Simulation summary

Compound; Symmetry; System; Functional; Remark; Result
NiSi2; Fm-3m, cubic; Cd-for-Si substitution; PBEsol on r2SCAN geometries; not checked against measurements; defect formation energy of dissolved Cd, chemical potentials fixed by bulk Cd and bulk Si 0.77 eV
vitreous LaAlO3; -; one Kr atom, most favorable site in one cell, center to nearest glass atom 2.18 Å before insertion, shortest contact after insertion 2.83 Å for Kr–O; r2SCAN on r2SCAN+rVV10 geometries; "not checked against measurements; a learned potential made the glass; bonds of the glass change; the energy may include a settling of the glass"; solution energy E_sol (gas-phase reference, negative = bound) 1.98 eV